Computed values

With transition-state theory on r2SCAN+rVV10, we obtain for the etch step (*Si)3SiCl + HF(g) → (*Si)3SiF + HCl(g) (HF replacing Cl) on Si(111):Cl (1 Cl per top Si) (simulation box with 1.15 nm² in-plane area) (remark: this method missed its lab check on barriers; a higher saddle may lie on the way) a log10 of the reaction rate per free site in s⁻¹ from the gas phase at 1 Torr and 25 °C of -17.4, a log10 of the reaction rate per free site in s⁻¹ from the gas phase at 1 Torr and 250 °C of -8.7, a log10 of the reaction rate per free site in s⁻¹ from the gas phase at 1 Torr and 600 °C of -4.1, a log10(k/s⁻¹) for barrier crossing from the adsorbed state at 25 °C of -11.5 and a log10(k/s⁻¹) for barrier crossing from the adsorbed state at 250 °C of -2.0.

With transition-state theory on rev-vdW-DF2//r2SCAN+rVV10, we obtain for the reaction GeH4(g) → GeH3* + H* (dissociative adsorption) at the two atoms of one dimer (bare Si and bare Si) on clean Si(001)-2x1, one C in the nearest non-bonded like site of the top layer (slab model with a 2.36 nm² lateral cell) (remark: r2SCAN+rVV10 missed its lab check on barriers) a log10 of the reaction rate per free site in s⁻¹ from the gas at 1 Torr and 400 °C of 3.1, a log10 of the reaction rate per free site in s⁻¹ from the gas at 1 Torr and 600 °C of 3.1, a log10 of the reaction rate per free site in s⁻¹ from the gas at 1 Torr and 800 °C of 3.1, a log10 of the reaction rate per free site in s⁻¹ from the gas at 1 Torr and 1000 °C of 3.2, a log10(k/s⁻¹) from the adsorbed state at 400 °C of 10.0 and a log10(k/s⁻¹) from the adsorbed state at 600 °C of 10.5.

With transition-state theory on HSE06-D3(BJ)//r2SCAN+rVV10, we obtain for the etch step (*O)3Si(OCH3) + H2O(g) → (*O)2Si(OCH3)(OH) + *OH (H2O breaking the Si-O back bond) on α-cristobalite SiO2(101) with 4.9 single silanols per nm² (1.63 nm² cell) (remark: r2SCAN+rVV10 missed its lab check on barriers) a log10 of the reaction rate per free site in s⁻¹ from the gas phase at 1 Torr and 25 °C of -18.5, a log10 of the reaction rate per free site in s⁻¹ from the gas phase at 1 Torr and 250 °C of -9.8, a log10 of the reaction rate per free site in s⁻¹ from the gas phase at 1 Torr and 600 °C of -5.1, a log10(k/s⁻¹) for barrier crossing from the adsorbed state at 25 °C of -18.1, a log10(k/s⁻¹) for barrier crossing from the adsorbed state at 250 °C of -5.1 and a log10(k/s⁻¹) for barrier crossing from the adsorbed state at 600 °C of 1.9.

With transition-state theory on HSE06-D3(BJ)//r2SCAN+rVV10 with a CCSD(T) cluster correction, we obtain for the etch step (*N)2(*NH)Si(SH) + H2O(g) → (*N)2Si(OH)(SH)···*NH2 (H2O adding across the Si-N back bond (to *NH)) on β-Si<sub>3</sub>N<sub>4</sub>(0001) with NH<sub>2</sub> and NH coverages of 6.0 and 6.0 nm⁻² (simulation box with 1.50 nm² in-plane area) (remark: r2SCAN+rVV10 missed its lab check on barriers) a log10 of the reaction rate per free site in s⁻¹ from the gas phase at 1 Torr and 25 °C of -25.5, a log10 of the reaction rate per free site in s⁻¹ from the gas phase at 1 Torr and 250 °C of -13.9, a log10 of the reaction rate per free site in s⁻¹ from the gas phase at 1 Torr and 600 °C of -7.6, a log10(k/s⁻¹) for barrier crossing from the adsorbed state at 25 °C of -21.0, a log10(k/s⁻¹) for barrier crossing from the adsorbed state at 250 °C of -6.9 and a log10(k/s⁻¹) for barrier crossing from the adsorbed state at 600 °C of 0.5.

With transition-state theory on HSE06-D3(BJ)//r2SCAN+rVV10, we obtain for the reaction SiH2Cl2(g) → SiHCl2* + H* (dissociative adsorption) at the two atoms of one dimer (bare Si and bare Si) on clean Si(001)-2x1, one Sb in the nearest non-bonded like site of the top layer (slab model with a 2.36 nm² lateral cell) (remark: r2SCAN+rVV10 missed its lab check on barriers) a log10 of the reaction rate per free site in s⁻¹ from the gas at 1 Torr and 400 °C of 3.6, a log10 of the reaction rate per free site in s⁻¹ from the gas at 1 Torr and 600 °C of 3.1, a log10 of the reaction rate per free site in s⁻¹ from the gas at 1 Torr and 800 °C of 2.9, a log10 of the reaction rate per free site in s⁻¹ from the gas at 1 Torr and 1000 °C of 2.7, a log10(k/s⁻¹) from the adsorbed state at 400 °C of 10.8 and a log10(k/s⁻¹) from the adsorbed state at 600 °C of 11.0.

Calculations on the ligand transfer O* + SOCl2 → O-SOCl* + Cl*, which hands Cl to a top Mo atom (originally bonded to 6 O) on MoO<sub>3</sub>(010) (α phase, bare surface) (periodic surface cell, 1.29 nm² in area) with transition-state theory on rev-vdW-DF2//r2SCAN+rVV10 (remark: not checked against measurements; a lower path may exist; the slab may be too thin) yield a log10 of the reaction rate per free site (s⁻¹) from the gas at 1 Torr and 150 °C of -19.0, a log10 of the reaction rate per free site (s⁻¹) from the gas at 1 Torr and 250 °C of -15.3, a log10 of the reaction rate per free site (s⁻¹) from the gas at 1 Torr and 350 °C of -12.7, a log10(k/s⁻¹) from the adsorbed state at 150 °C of -9.5, a log10(k/s⁻¹) from the adsorbed state at 250 °C of -5.5 and a log10(k/s⁻¹) from the adsorbed state at 350 °C of -2.8.

With transition-state theory on RPBE//r2SCAN+rVV10, we obtain for the reaction Si2H6(g) → SiH3* + SiH3* (dissociative adsorption; SiH3 goes to the P atom and SiH3 to the Si atom) at the two atoms of one dimer (bare Si and bare P) on hydrogen-passivated (2×1) reconstruction of the silicon (001) surface, outside the reaction site (slab model with a 2.36 nm² lateral cell) (remark: r2SCAN+rVV10 missed its lab check on barriers) a log10 of the reaction rate per free site in s⁻¹ from the gas at 1 Torr and 400 °C of -3.5, a log10 of the reaction rate per free site in s⁻¹ from the gas at 1 Torr and 600 °C of -2.0, a log10 of the reaction rate per free site in s⁻¹ from the gas at 1 Torr and 800 °C of -1.1 and a log10 of the reaction rate per free site in s⁻¹ from the gas at 1 Torr and 1000 °C of -0.4.

Calculations on the reaction C2H2(g) → C2H2* (addition to dangling bonds; one C atom bonds to each site) at two top atoms that surface each other across a trough (bare Ge and bare Ge) on otherwise H-passivated Si(110) surface (slab model with a 1.25 nm² lateral cell) with transition-state theory on RPBE//r2SCAN+rVV10 (remark: r2SCAN+rVV10 missed its lab check on barriers; a lower path may exist) yield a log10 of the reaction rate per free site in s⁻¹ from the gas at 1 Torr and 400 °C of 1.9, a log10 of the reaction rate per free site in s⁻¹ from the gas at 1 Torr and 600 °C of 2.5, a log10 of the reaction rate per free site in s⁻¹ from the gas at 1 Torr and 800 °C of 2.9 and a log10 of the reaction rate per free site in s⁻¹ from the gas at 1 Torr and 1000 °C of 3.2.

Calculations on the etch step *Al + *OH + HBr(g) → *Al-Br + H2O(g) (HBr turning OH into H2O) on AlN(10-10) with each topmost Al capped by one OH and each topmost N by one H (simulation box with 0.93 nm² in-plane area) with transition-state theory on RPBE//r2SCAN+rVV10 (remark: not checked against measurements; a barrierless path may exist; a higher saddle may lie on the way; the saddle covers only a later part of the step; the surface is metastable, as it has a lower form) yield a log10 of the reaction rate per free site in s⁻¹ from the gas phase at 1 Torr and 25 °C of -11.3, a log10 of the reaction rate per free site in s⁻¹ from the gas phase at 1 Torr and 250 °C of -5.7, a log10 of the reaction rate per free site in s⁻¹ from the gas phase at 1 Torr and 600 °C of -2.6 and a decadic logarithm of the rate coefficient in s⁻¹ for passage over the barrier from the path's initial configuration at 25 °C of -2.3.

Calculations on the reaction Ge-H* + HfCl4 → Ge-HfCl3* + HCl (ligand exchange on a hydrogen-ended surface) on H-capped Ge(111) surface, one H per top-layer Ge atom (slab model with a 1.25 nm² lateral cell) with transition-state theory on ωB97M-V//r2SCAN+rVV10 (remark: not checked against measurements) yield a log10 of the reaction rate per free site in s⁻¹ from the gas at 1 Torr and 100 °C of -18.8, a log10 of the reaction rate per free site in s⁻¹ from the gas at 1 Torr and 200 °C of -14.6, a log10 of the reaction rate per free site in s⁻¹ from the gas at 1 Torr and 300 °C of -11.7, a log10 of the reaction rate per free site in s⁻¹ from the gas at 1 Torr and 400 °C of -9.7, a log10(k/s⁻¹) from the adsorbed state at 100 °C of -13.2 and a log10(k/s⁻¹) from the adsorbed state at 200 °C of -7.7.